compound, symmetry, expt., theory, remark, ΔHf [eV/atom]
tetragonal PtDySi₃, I4mm, -, MACE-MPA-0 (machine-learned potential), -, -0.75
rhombohedral HfSH₂, R3m, -, RPA@r2SCAN, -, -0.98
rhombohedral AlZr₂B₆, R-3m, -, BEEF-vdW, -, -0.64
rhombohedral Pt₃Mg₂As, R-3m, -, DFT-HSE06, -, -0.76
triclinic SnPbAgLiS₂Se₂, P1, -, SevenNet-0 (machine-learned potential), -, -0.54
orthorhombic Si₂Se₃S, Fmm2, -, DFT-PBEsol, -, 0.13
tetragonal Zn₂AgMgSe₄, I-42m, -, PET-OMAD-S (machine-learned potential), -, -0.56
cubic GaCuY₂, Fm-3m, -, PET-OMAD-S (machine-learned potential), -, -0.44
triclinic GaAlIn₂S₄, P1, -, DFT-PBEsol, -, -0.67
orthorhombic AuRbCsP, Ama2, -, DFT (LDA), -, -0.53
tetragonal Cu₃Zr₂, P4/nmm, -, vdW-DF-cx, doubtful: it includes the strain energy of another functional's geometry, -0.12
Y2ZnAl, Imm2, -, DFT-HSE06, doubtful: it includes the strain energy of another functional's geometry, -0.37
CaGeTe2, Pm, -, MACE-MPA-0 (machine-learned potential), -, -0.87
orthorhombic AgAuCaSr, Amm2, -, PET-OMAD-S (machine-learned potential), -, -0.51
trigonal Al₈P₄As₃Sb, P3m1, -, r2SCAN+rVV10, -, -0.58
monoclinic Pb₂Li₂Se₃, C2/m, -, DFT (LDA), -, -0.80
rhombohedral Cd₂KBO₃BrCl, R3, -, DFT-HSE06, -, -1.75
rhombohedral Pb₃Ge₇, R3m, -, DFT-HSE06, -, 0.21
trigonal KCs₂At₃, P-3m1, -, TM, -, -1.52
trigonal Al₂In₂NP₃, P3m1, -, DFT-r2SCAN, -, -0.39
elpasolite LuNaCs₂F₆, -, -, DFT-HSE06, -, -3.44
cubic RbKTe, F-43m, -, DFT-HSE06, -, -1.12
tetragonal GaYAg₂Se₄, I-4, -, DFT-PBEsol, -, -0.69
tetragonal CuPtCaGe₂, I-4m2, -, SevenNet-0 (machine-learned potential), -, -0.58
tetragonal Sc₂S, P4/nmm, -, SG4, -, -1.29
orthorhombic Al₄GaN₅, Imm2, -, DFT-PBEsol, -, -1.28
trigonal Al₆Mg₂CaC₆, P-31m, -, OFR2, -, -0.22
orthorhombic KIO₃ (potassium iodate), Pmn2₁, "KIO3 (P1): formation enthalpy -119.5 kcal/mol, or -1.036 eV/atom (single crystal, 298 K)", DFT-r2SCAN, -, -1.03
tetragonal Ag₃PtSc₄, P4/mmm, -, DFT (LDA), -, -0.57
CuAgAl2Se2Te2, P1, -, DFT (LDA), -, -0.43
tetragonal ScSr₂SbO₆, I4/m, -, r2SCAN+D3(BJ), -, -3.03
trigonal Ca₂SCl₂, P-3m1, -, r2SCAN+D3(BJ), -, -2.67